[r2SCAN+rVV10] WCl₅ adsorption on hydroxylated hexagonal La₂O₃(0001), OH coverage 10.0 nm⁻², 0.83 intact molecules per nm² (remark: one of several forms of this termination; the surface is metastable, as it has a lower form; a bond of the surface opens): shortest bond from adsorbate Cl to surface La = 3.03 Å, shortest bond from adsorbate W to surface O = 1.77 Å, shortest hydrogen bond (O-H···Cl, from the surface's H to the acceptor) = 2.18 Å, largest change in W-Cl bond length on adsorption = 0.299 Å
[rev-vdW-DF2] otherwise H-covered Si(110), band of the symmetric Si-H stretch of SiH3 bonded to Si (one mode per cell) at the reacting site before the step Si2H5* → SiH* + SiH4(g) (at two bonded surface atoms (Si-Si2H5 and Si-H)), 1.3 nm² cell (remark: not checked against measurements): infrared intensity (per cell, field normal to the surface) = 21 km/mol